## clean (110) facet of W, reaction TiCl4 → TiCl2* + Cl* + Cl* (in which further bonds part too), 1.13 nm² surface unit cell, gas-phase pressure of 10 Pa
transition-state theory on rev-vdW-DF2//r2SCAN+rVV10 results
remark: this method missed its lab check on sticking probabilities; an upper limit; no saddle was found
log10 of the reaction probability per collision (250 °C): 0.0

## baddeleyite-type hafnia, interstitial hydrogen atom neighboring an interstitial hydrogen atom, charge 0, C1 symmetry, local vibrational mode: the highest of 4, mainly a stretch of H-H
HSE06 at r2SCAN's lattice results
harmonic wavenumber: 4306 cm-1

## gas-phase dissociative ionization e⁻ + Co(EtCp)H → CoH + EtCp⁺ + 2 e⁻
ωB97M-V//ωB97X-D3(BJ) results
remark: not checked against measurements; a ground state's spin is unsure
thermochemical threshold energy at 0 K: 11.06 eV

## near-interfacial oxygen vacancy in the Al$_{2}$O$_{3}$/GaN(0001) system, interface 2, GaN (000$\bar{1}$) (N face)/amorphous Al$_{2}$O$_{3}$, d = 4.7 Å into the Al$_{2}$O$_{3}$, site bonded to 3 Al atoms, Fermi level at the VBM of GaN, against O$_{2}$ molecules
HISS results
remark: one site in one model; includes a wider rearrangement of the stack; a lower structure may be missing; not checked against measurements
formation energy (charge +2): -0.12 eV

## isolated slab with 5 metal-atom layers built from bulk non-polar Pbcn ZrO$_{2}$ in the (111) orientation, pristine surface, indexed using lattice parameters 5.0, 5.6 and 5.2 Å
PBEsol on r2SCAN+rVV10 geometries results
remark: not checked against measurements
energy of the crystal that it was cut from relative to the bulk monoclinic (P21/c) phase: 159.5 meV per cation

## amorphous SiO2 of low density, one H2O molecule, at one cell's bottleneck, in a ring of 9 Si and 9 O atoms, centred 2.33 Å from the nearest atom of the undisturbed glass, closest contact H to O 1.86 Å
PBE0-D3(BJ) on r2SCAN+rVV10 geometries results
remark: not checked against measurements; the glass is a bond-switching model
barrier to permeation (highest point of the easiest path through the glass, relative to the free gas): 0.08 eV
barrier to diffusion (highest point of the easiest path through the glass, relative to the lowest site): 0.43 eV

## aqueous speciation reaction [SnF$_{3}$(OH)(H$_{2}$O)$_{2}$] + HF = [SnF$_{4}$(H$_{2}$O)$_{2}$] + H$_{2}$O
ωB97M-V/SMD//B3LYP-D4 with 12 explicit outer waters plus a DLPNO-CCSD(T) correction found without them results
remark: not checked against measurements, and ωB97M-V/SMD's mean absolute error on binding constants is 1.8 log units
log10 of the equilibrium constant at 25 °C: 2.5

## the aqueous cleavage of the Ge-F bond of Ge(OH)3-F by HCl, 3 further explicit waters, etchant at 1 mol/L, its parts already together, associative path
r2SCAN-D4/SMD//B3LYP-D4 results
remark: this method missed its lab check
Gibbs energy barrier at 25 °C (largest rise from the reactants or any minimum reached first): 26.5 kJ/mol
log10 of the Eyring rate per bond in s⁻¹ (25 °C, 1 mol/L of preassociated etchant): 8.1